DFT results

DFT (PBEsol) gives Ca1 Ir1 Ta1 (100) [#129] (d$_{slab}$ = 4.5 Å) a surface energy per unit area of 1.54 J m-2.

HISS predicts that the (11-20) surface of Pd2NiAu [R-3m] (9.6 Å film) (remark: doubtful: it includes the strain energy of another functional's geometry) has a surface energy per unit area of 1.50 J m-2.

HSEsol gives Al1 Mn1 V4 (110) [#123] (d$_{slab}$ = 8.4 Å) (remark: doubtful: it includes the strain energy of another functional's geometry) a surface energy per unit area of 2.66 J m-2.

BLYP predicts that Ni1 O4 V1 (110) [#15] (d$_{slab}$ = 13.6 Å) (remark: doubtful: it includes the strain energy of another functional's geometry) has a surface energy per unit area of 0.69 J m-2.

DFT (LDA) gives Mo2 V1 (001) [#139] (d$_{slab}$ = 18.4 Å) (remark: doubtful: it includes the strain energy of another functional's geometry) a surface energy per unit area of 4.09 J m-2.

HSE12 gives the (100) surface of InAlAsSb [Pmn21] (6.5 Å film) (remark: doubtful: it includes the strain energy of another functional's geometry) a surface energy per unit area of 0.57 J m-2.

SG4 gives Ir2 Sc3 Zn1 (110) [#123] (d$_{slab}$ = 6.7 Å) (remark: doubtful: it includes the strain energy of another functional's geometry) a surface energy per unit area of 1.77 J m-2.

PET-OMAD-S (machine-learned potential) gives Au1 Hf2 Pt1 (001) [#11] (d$_{slab}$ = 12.6 Å) a surface energy per unit area of 1.67 J m-2.

DFT (LDA) gives Ni1 Si1 Th1 (110) [#109] (d$_{slab}$ = 4.3 Å) (remark: doubtful: it includes the strain energy of another functional's geometry) a surface energy per unit area of 1.71 J m-2.

vdW-DF2 predicts that the (110) surface of LaBrI2 [P21/m] (11.6 Å film) (remark: doubtful: it includes the strain energy of another functional's geometry) has a surface energy per unit area of 0.23 J m-2.

When Au (Fm-3m) is measured, the mean surface energy is 1.41 J/m² (near melting point). EAM (force field) predicts that the (311) surface of Au [Im-3m] (12.2 Å film) has a surface energy per unit area of 0.81 J m-2.

SevenNet-0 (machine-learned potential) gives Au1 Cu1 Si1 (110) [#216] (d$_{slab}$ = 4.0 Å) a surface energy per unit area of 0.65 J m-2.